According to LAK, PtFeMn2 (P4/mmm) has a calculated E_gap of 0.00 eV.

At the DFT (PBE) level, CdB2ZrO6 (R-3) shows a calculated E_gap of 3.77 eV.

At the HSEsol level, CdPbI4 (P3m1) ((0001) plane strained biaxially by +3.6%, remaining dimensions unchanged) (remark: doubtful: the step to a band edge, which was taken from another method's bands, may not hold here) shows a calculated E_gap of 2.92 eV.

At the LAK level, Al9CdMnMo (P-6m2) shows a calculated E_gap of 0.00 eV.

At the DFT (PBEsol) level, SnZnNa2O4 (C2/m) shows a calculated E_gap of 1.62 eV.

According to hybrid DFT (HSE06), rock salt PbTe (Fm-3m) has a calculated E_gap of 1.10 eV. As measured, it has a band gap of 0.3 eV (rock-salt).

According to DFT (PBE), Ga4P3As (Cm) (+3% uniaxial strain along [010], other dimensions held) has a calculated E_gap of 0.87 eV. Experimentally, GaP0.75As0.25 (alloy, F-43m) has a band gap of 2.12 eV (300 K, indirect, single-crystal epitaxial film, optical measurement).

At the DFT (r2SCAN) level, Sn2HfSiO8 (Cmm2) shows a calculated E_gap of 2.68 eV.